Calculations on Ta60Ti15N25 (amorphous) (melt-and-quench method) with LDA on PBEsol geometries (remark: a learned potential made the glass) yield a density of states at the Fermi energy N(EF) of 0.61 states/(eV atom).